{"formula": "gaseous Te(OH)2", "xc": "PBE0-D3(BJ)", "Te-O distance (centre to ligand) [Å]": 1.949, "intrinsic atomic orbital charge on the central Te [e]": 0.84, "Bader charge on the central Te [e]": 1.11}